DFT results

According to r2SCAN, Na2AgSb in Cmcm, #63 (remark: doubtful: it includes the strain energy of another functional's geometry) has a formation enthalpy of -0.45 eV/atom.
According to BLYP, Ta2TiC3 in Immm, #71 (remark: doubtful: it includes the strain energy of another functional's geometry) has a formation enthalpy of -0.84 eV/atom.
According to PET-OMat-S (machine-learned potential), a 2D slab of 1T-TaSe2 in P-3m1, #164 (1 layer) (remark: doubtful: it includes the strain energy of another functional's geometry) has a formation enthalpy of -0.79 eV/atom.
According to RPBE, Li2GaAlO4 in C222_1, #20 (remark: doubtful: it includes the strain energy of another functional's geometry) has a formation enthalpy of -2.29 eV/atom.